DFT results

[HSE06 ΔSCF on r2SCAN+rVV10 geometries] a-InGaZnO4 functionalized with OH at 6.9 groups/nm², C atom (in C2H6Al; bonded to 3 H and Al; one of 2 alike) of the adsorbed product of the step O-H* + AlMe3 → O-AlMe2* + CH4, coverage 0.86 per nm² (remark: its lab check passed, but had no case like this; one small patch, and a learned potential made the glass; the surface is metastable, as it has a lower form; the product may have lower forms): C 1s XPS binding energy referred to the vacuum level of the surface before adsorption and calibrated to a single measured peak = 287.85 eV
[HISS] interstitial H atom in the vicinity of the a-SiO2/a-InGaZnO4 interface, 1.9 Å into the amorphous InGaZnO4 from interface 2, bonded to 1 O at charge +1, bonded to 1 Zn at charge -1 (remark: one site in one model; the H stays a proton, with its electrons on the stack's own atoms; the same calculation in HSE06 missed its lab check): effective electron correlation energy, U_eff, of the defect in charge state 0 = -1.95 eV
[ωB97M-V//ωB97X-D3(BJ)] the gas-phase dissociation GeCl2 → GeCl + Cl (remark: not checked against measurements): bond strength (BDE, 0 K) = 4.07 eV
[rev-vdW-DF2] adsorbed SiBrCl2 on silicon-terminated MoSi2(10-11) (hexagonal polymorph): net atoms-in-molecules (AIM) charge of the adsorbate = -0.26 e, work function change upon adsorption at one adsorbate per 1.07 nm² = 0.31 eV, harmonic ν_max of the adsorbate = 511 cm⁻¹
[HSE06 (relaxed in HSE06)] O-site N in amorphous In-Zn mixed oxide ([In]:[Zn] = 1:3), at an O site originally bonded to Zn at 1.98 Å, Zn at 2.03 Å, Zn at 2.04 Å, In at 2.06 Å (remark: a learned potential made the glass; not checked against measurements, and a related check on crystals missed; one site in one model): trap depth Ec − Et (+/0) = 0.51 eV, trap depth Ec − Et (0/−) = 0.60 eV, trap level Et − Ev (+/−) = 1.43 eV, trap level Et − Ev (+/0) = 1.48 eV, trap level Et − Ev (0/−) = 1.39 eV
[HSE06-D3//r2SCAN+rVV10] BuSH adsorbed on hydroxylated monoclinic HfO2(-111), with 2.3 terminal OH and 2.3 bridging OH per nm², coverage 0.76 per nm², intact (remark: not checked against measurements): binding energy to the surface (negative if bound) = -1.35 eV
[HSE06 + transition-state theory with r2SCAN prefactors] O-vacancy defect in a-In-Ga-Zn-O of metal composition In:Ga:Zn = 4:1:1 (atomic), 174-atom sample no. 7 (remark: a learned potential made the glass; not checked against measurements): Ea of defect diffusion in charge state +2, 100–400 °C = 1.40 eV, log10 D0 (cm²/s), q = +2, 100–400 °C = -2.2
[PBEsol on r2SCAN geometries] ZrC (Fm-3m, no. 225), ruthenium substitutional on zirconium (remark: not checked against measurements): dissolution energy of Ru with elemental bulk Ru and Zr as reference states = 4.18 eV